Simulation summary

[PBEsol ΔSCF on r2SCAN+rVV10 geometries] unfunctionalized (10-10) face of ZnO in the wurtzite structure, surface Zn atom (bonded to 3 O, and to S of the adsorbate; 0.1 Å above the adsorbate-free surface's top heavy atom; Zn-O 1.91 to 2.01 Å, Zn-adsorbate S 2.43 Å) beside reacted H2S (split into SH (on Zn) and H (on O)), adsorbate coverage of 0.75 per nm² (remark: its lab check passed, but had no case like this; its calibration, in a metal, may not carry over; other products may be lower): Zn 2p3/2 BE (vs. E_vac of the adsorbate-free surface, one-point calibration to experiment) = 1026.26 eV